TASK predicts that an O vacancy near the interface of monoclinic ZrO2(001) on amorphous SiO2 (a-SiO2 side, 0.6 Å from interface 2, local coordination 1 Si + 1 Zr) (remark: one site in one model; one charge is only metastable; the same calculation in HSE06 missed its lab check) has a CTL (-1/-2) relative to the m-ZrO2 VBM of 5.10 eV.